Task: estimate the r²SCAN result for CrCuSe<sub>4</sub> (P2/m).
Answer: ⟨d⟩ from the Cu site to its 4 NNs 2.365 Å

Task: estimate the HSE06 result for KRbCu2ZrTe4 (P2).
Answer: ⟨d⟩ from the Cu site to its 4 NNs 2.684 Å

Q: What does r²SCAN give for CsCuAlF<sub>6</sub> (C2) (remark: doubtful: two programs disagree under PBEsol)?
A: The ⟨d⟩ from the Cu site to its 4 NNs is 1.935 Å.

Task: estimate the r²SCAN result for Mg<sub>3</sub>CuS<sub>3</sub>Se (Cm).
Answer: ⟨d⟩ from the Cu site to its 4 NNs 2.349 Å

Q: What does r²SCAN give for ordered Ba<sub>2</sub>CuSb<sub>1.5</sub>P<sub>0.5</sub> (Cm)?
A: The ⟨d⟩ from the Cu site to its 4 NNs is 2.622 Å.